DFT results

With r2SCAN+rVV10, we obtain for amorphous HfO2 with 6.7 OH per nm², after replacing 6.7 OH per nm² by Cl (1.20 nm² cell) (remark: a rebuilt layer, which a real surface needn't reach; from a provisional projection; one patch of a glass that a learned potential made) an average Cl–Hf ICOHP of added Cl bonded to 2 Hf of -3.42 eV and an avg. Cl-Hf bond order from ICOBI, added Cl on 2 Hf of 0.51.